First-principles data

r²SCAN+rVV10 run on bare (0001)-oriented cobalt surface, Cl atom (bonded to Ti, and to Co of the surface; one of 2 alike) of intact adsorbed TiCl4, adsorbed at a surface density of 1.19 × 10¹⁴ per cm² finished: r(Cl-Ti) = 2.37 Å, interatomic distance of the Cl-Co bond (adsorbate to substrate) = 2.42 Å, perpendicular height above the outermost heavy atom of the adsorbate-free substrate = 2.5 Å
LAK on r²SCAN geometries run on amorphous Ga-Zn oxide (Ga:Zn = 2:1), O atom (bonded to 3 Ga; 3.87 Å from the defect) at interstitial H (charge -1; as a hydroxyl; nearest metals Zn at 2.3 Å, Ga at 2.4 Å, Ga at 2.5 Å, Zn at 2.6 Å and Ga at 3.3 Å) (remark: such values missed their lab check; a learned potential made the glass; it may ionize in a larger cell; metals trap two of the electrons) finished: oxygen-17 quadrupolar coupling C_Q = 4.65 MHz
ωB97M-V/SMD//B3LYP-D4 run on third intermediate in the aqueous cleavage of the B-N bond of B(NH2)2-NHB(NH2)2 (a cluster model of boron nitride) by HF with H3O⁺, 3 further explicit waters, etchant at 1 mol/L, its parts already together, associative path; at this point: adduct finished: Wiberg bond index of the B–N bond to the leaving group = 0.71, charge of the central B in Knizia's intrinsic atomic orbital scheme = 0.92 e, IAO atomic charge on the departing N atom = -0.72 e, B–F Wiberg index for the newly created bond = 0.78
RPBE//r²SCAN+rVV10 run on bare Si(100) surface, p(2×2) buckled-dimer reconstruction, reaction SiH3(NiPr2) → SiH3* + NiPr2* (dissociative adsorption), lateral cell size 1.18 nm² (remark: r2SCAN+rVV10 missed its lab check on barriers; the path was followed in a higher electronic state) finished: reaction barrier with respect to the adsorbed initial state = 0.26 eV, relative energy of the TS (separated reactants = 0) = 0.70 eV, activation energy of the backward reaction = 1.44 eV, overall energy barrier (largest rise from any state to a subsequent one) = 0.70 eV
r²SCAN+rVV10 run on SiO2 (amorphous, surface OH: 4.1 nm⁻²), band of the twist of CH2 bonded to C and N (mixed with the rock of CH3 bonded to C; the lower in wavenumber of 2 such; one mode per cell) at the reacting site before the step (O)2Hf(NEtMe)2* + H2O → (O)2Hf(NEtMe)(OH)* + HNEtMe (earlier: Hf(NEtMe)4 binds at O-H and loses NEtMe as HNEtMe, then the grafted group loses NEtMe as HNEtMe to another O-H), A_cell = 1.5 nm² (remark: one small patch, and a learned potential made the glass) finished: proportion of the band due to the named motion = 75 %
HSE06 run on ordered Hf0.5Zr0.5O2 (#7), (F_O–N_O) defect complex, polar orthorhombic phase, Hf and Zr in alternate (001) planes, charge -1, spin 1/2, on the O site with 1 Hf and 2 Zr at a mean 2.11 Å and the O site with 2 Hf and 2 Zr at a mean 2.19 Å, about C1 symmetry, nucleus: Zr with 6 O at 2.11 to 2.41 Å and 1 F at 2.17 Å, with the most spin (remark: hardly checked against measurements for such a metal; the orbital term is left out, and may be large; the isotropic part lacks core polarization) finished: axial hyperfine parameter b of ⁹¹Zr (defined by A∥ = a + 2b) = -13.0 MHz
HSE06 run on HfSiO4 (I41/amd), F on O's site next to Si on Hf's site, charge +2, spin 1/2, about C1 symmetry, nucleus: O with 1 Si at 1.67 Å and 1 Hf at 2.15 Å, with the most spin finished: oxygen-17 hyperfine interaction tensor eigenvalue closest to zero = 66.9 MHz, ¹⁷O principal hyperfine coupling constant (middle by magnitude) = 67.9 MHz, largest-magnitude principal value of the ¹⁷O hyperfine tensor = -279 MHz, core-polarization contribution to the ¹⁷O isotropic hyperfine coupling constant = 97.1 MHz
harmonic transition-state theory on rev-vdW-DF2 run on the reaction Hf(CH3)(NH2)Cp2* → Hf(NH2)Cp2* + CH3* on Hf/N-terminated HfN(100) (remark: this method missed its lab check on barriers) finished: log10 k_fwd (s⁻¹) at 200 °C = 6.8, log10 k_fwd (s⁻¹) at 300 °C = 7.9, log10 k_fwd (s⁻¹) at 400 °C = 8.7, log10(k_rev/s⁻¹) at 300 °C, per site at unit coverages = 3.1